{"compound": "ZrTi3Fe4", "space_group": "P4/mmm", "system": "neutral titanium-site vacancy (site 3 of 3), 32-atom simulation cell", "method": "DFT-PBEsol", "remark": "doubtful", "density of states within about 0.4 eV of the Fermi level [states/eV per atom]": 0.631}
{"compound": "YSc2Al", "space_group": "P4/mmm", "system": "neutral scandium-on-aluminum antisite, 32-atom simulation cell", "method": "DFT (LDA)", "density of states within about 0.4 eV of the Fermi level [states/eV per atom]": 1.293}
{"compound": "Rh4Zn3Sb", "space_group": "I4/mmm", "method": "OFR2", "density of states within about 0.4 eV of the Fermi level [states/eV per atom]": 0.278}
{"compound": "HfRh2Al5", "space_group": "I4/mmm", "method": "DFT-r2SCAN", "density of states within about 0.4 eV of the Fermi level [states/eV per atom]": 0.367}
{"compound": "WTi2SiC4", "space_group": "Pm", "method": "DFT-PBEsol", "density of states within about 0.4 eV of the Fermi level [states/eV per atom]": 0.358}
{"compound": "Ti3HfCN3", "space_group": "Amm2", "system": "substitutional zirconium impurity at the titanium site (next to 1 C and 5 N), 16.7% Zr substitution", "method": "mTASK", "density of states within about 0.4 eV of the Fermi level [states/eV per atom]": 0.309}
{"compound": "TaTi2SiC4", "space_group": "P3m1", "system": "B substituting for C (next to 3 Si and 1 Ta), 1 in 16", "method": "DFT-r2SCAN", "density of states within about 0.4 eV of the Fermi level [states/eV per atom]": 0.230}
{"compound": "W3VS7Te", "space_group": "P3m1", "system": "substitutional antimony impurity at the tungsten site (site 1 of 3), substituted fraction x = 1/12", "method": "optPBE-vdW", "density of states within about 0.4 eV of the Fermi level [states/eV per atom]": 0.266, "spin polarisation near the Fermi level [%]": -14.77, "net spin moment of the cell [μB]": 3.186, "largest spin moment on one atom [μB]": 0.729}
{"compound": "CaMgCu", "space_group": "P4/nmm", "system": "substitutional gold impurity at the copper site, 12.5% Au substitution", "method": "BEEF-vdW", "density of states within about 0.4 eV of the Fermi level [states/eV per atom]": 0.594}
{"compound": "Hf2TaS4Se2", "space_group": "P-3m1", "method": "r²SCAN+rVV10", "density of states within about 0.4 eV of the Fermi level [states/eV per atom]": 0.282}
{"compound": "Ta2MoSe4Te2", "space_group": "P3m1", "method": "r²SCAN+SOC", "density of states within about 0.4 eV of the Fermi level [states/eV per atom]": 0.532}
{"compound": "Sc4GeC2Bi", "space_group": "P-6m2", "system": "neutral germanium-site vacancy, 32-atom simulation cell", "method": "DFT-PBEsol", "density of states within about 0.4 eV of the Fermi level [states/eV per atom]": 0.385}